Calculated properties

Within PBE, cubic ScGe2TaO6 (space group Fm-3m, cubic) (at 16 gigapascals) is found to have a mean atomic volume of 12.0 Å3/atom.